ωB97X-D3(BJ) run on gaseous IrF3(OH)⁺, singlet, cation of: trifluoro(hydroxo)iridium (remark: a ground state's spin is unsure) finished: shortest Ir–F bond length (central atom to ligand) = 1.794 Å, maximum centre-to-ligand Ir–F distance = 1.855 Å, distance between Ir and O = 1.776 Å, smallest angle subtended at iridium by two bonded fluorine atoms = 94 °, largest fluorine–iridium–fluorine bond angle = 125 °, F-Ir-O bond angle (min.) = 90 °
ωB97X-D3(BJ) run on gaseous IrF3(NH2), name: amidotrifluoroiridium finished: shortest Ir–F bond length (central atom to ligand) = 1.846 Å, maximum centre-to-ligand Ir–F distance = 1.879 Å, distance between Ir and N = 1.903 Å, smallest angle subtended at iridium by two bonded fluorine atoms = 92 °, largest fluorine–iridium–fluorine bond angle = 176 °, F-Ir-N bond angle (min.) = 88 °